MoSi2 (C11b), (112)[1-10] symmetric tilt GB, Zn on Mo site, one solute atom per 0.82 nm² by DFT-PBEsol (remark: not checked against measurements) => segregation energy at the most stable site, relative to a substitutional site in bulk MoSi2 (negative = favorable segregation) -0.98 eV